- Sc2GaSn3 [I4_1/amd, no. 141], (0 0 1) face, film thickness 7.5 Å: r2SCAN meta-GGA surface formation energy 0.98 J/m^2
- gamma-Si3N4, Rh at the Si position (Rh_Si) (4-fold site), 16.7% Rh-doped: WC (remark: doubtful) M_tot per cell 0.167 μB, largest atomic spin magnetic moment 0.090 μB
- MgZrNi2Bi2 [I-42d, no. 122], (1 1 0) face, film thickness 10.9 Å: HSE12s (remark: doubtful: the gap is so narrow that the bands may be crossed or inverted) theoretical lowest direct bandgap 0.142 eV
- ZrRhAu [I4mm, no. 107]: MGGAC mean density of states in a window of roughly ±0.2 eV centred on E_F 0.596 states/eV per atom, mean Fermi speed 3.007 10⁵ m/s
- Ba2TlPCl2 [P-6m2], (11-20) surface, 6.6 Å film: PBE0@PBE theoretical lowest direct bandgap 1.506 eV
- Cs2SrMnBr6 [P-3m1, no. 164]: PET-OMat-S (machine-learned potential) single-crystal elastic constant C44 1.92 GPa, Poisson's ratio from the Hill-averaged bulk and shear moduli 0.301, isotropic aggregate V_P 1.847 km/s, v_t (polycrystal) 0.985 km/s, Θ_D (elastic) 94.98 K
- Fr3Bi [Fm-3m, no. 225], (1 1 0) face, film thickness 6.6 Å: HSE06 hybrid DFT (remark: doubtful: this k-mesh is coarse for a metal) electron affinity χ 1.92 eV
- Sb2S3, neutral S vacancy (V_S) (site 2 of 3) in a sheet, S-rich limit, 30-atom supercell: HSE06 hybrid DFT (remark: doubtful: it includes the strain energy of another functional's geometry) E_form 0.85 eV
- Sc2NbSi2 [P4/mbm, no. 127], W at the Sc position (W_Sc), 1-in-12 replacement: r2SCAN+SOC (remark: doubtful: it includes the strain energy of another functional's geometry) ΔE_sub 1.06 eV
- La2SeSTe4, neutral La vacancy (V_La) (next to 4 S, 1 Se and 4 Te) in a sheet, supercell of 32 atoms: DFT (PBEsol) (remark: doubtful) electron work function 5.18 eV
- SnTeS4, neutral Te-on-S antisite (next to 1 Sn and 2 Te) in a sheet, 36-atom cell: HISS+SOC (remark: doubtful) electron affinity χ 5.04 eV
- HfTiS4 [C2/m], sheet, 1 layer: r2SCAN+D3(BJ) electron affinity χ 5.69 eV
- β-HgS, Pb at the Hg position (Pb_Hg), 3.7% Pb-doped: DFT (PBEsol) (remark: doubtful) M_tot per cell 0.249 μB, largest atomic spin magnetic moment 0.032 μB
- Ti3TaC2N2 [R-3m, no. 166], neutral Ta vacancy (V_Ta), 32-site supercell, all Δμ = 0 relative to the elemental phases: r2SCAN+SOC E_form 5.42 eV
- Zr2TiS4Se2 [Cm], sheet, 2 layers: rVV10 (remark: doubtful) electron effective mass m* 0.58 m0
- Sr2OPo [P4/nmm, no. 129], (1 0 0) face, film thickness 9.6 Å: r2SCAN+D3(BJ) (remark: doubtful: it includes the strain energy of another functional's geometry) surface formation energy 0.76 J/m^2